Computed values

| Formula | Symmetry | Theory | Energy to create one selenium vacancy on a crystal facet [eV] |
|---|---|---|---|
| AsSe2 | C2 | r2SCAN+D4 | 0.73 |